Simulation summary

With the study of a magnetic slab (r2SCAN), we obtain for quaternary Heusler SnRhCoMn an excess magnetic moment of the highest-moment element at the surface relative to the bulk of 0.27 Bohr magnetons. Calculations on quaternary Heusler GaCoFeMn with the study of a magnetic slab (r2SCAN) yield an excess magnetic moment of the highest-moment element at the surface relative to the bulk of 0.70 Bohr magnetons. Calculations on Heusler FeCo₂Ge (Fm-3m) (face: (1 1 0)) with the study of a magnetic slab (r2SCAN) yield an excess magnetic moment of the highest-moment element at the surface relative to the bulk of 0.04 Bohr magnetons.